## ZnPtSc (No. 63)
phonons alone in r2SCAN, at 300 K results
r2SCAN electron mean free path at room temperature: 9.9 nm

## Ta3Te4 (P63/m)
phonons alone in r2SCAN, at 300 K results
r2SCAN electron mean free path at room temperature: 2.5 nm

## Ir2NdP2 (No. 129)
phonons alone in r2SCAN, at 300 K results
r2SCAN electron mean free path at room temperature: 7.0 nm

## ordered TiGe0.75Si0.25 (No. 11)
phonons alone in r2SCAN, at 300 K results
r2SCAN electron mean free path at room temperature: 14.2 nm

## Nb3ZrC4 (No. 166)
phonons alone in r2SCAN, at 300 K results
r2SCAN electron mean free path at room temperature: 3.4 nm

## α-thorium dicarbide (No. 15)
phonons alone in r2SCAN, at 300 K results
r2SCAN electron mean free path at room temperature: 11.2 nm

## Lu5Ge4 (No. 64)
phonons alone in r2SCAN, at 300 K results
r2SCAN electron mean free path at room temperature: 5.2 nm

## Al5Cu3Sc2 (No. 36)
phonons alone in r2SCAN, at 300 K results
r2SCAN electron mean free path at room temperature: 7.7 nm